Calculated properties

## delta2-molybdenum mononitride, +0.5% uniaxial strain along [0001]
MACE-MPA-0 (machine-learned potential) results
remark: without LO-TO splitting
highest Γ-point phonon frequency: 373 cm-1

## Ca<sub>2</sub>O<sub>5</sub>Sc<sub>2</sub> (space group Ima2)
SevenNet-0 (machine-learned potential) results
remark: without LO-TO splitting
highest Γ-point phonon frequency: 709 cm-1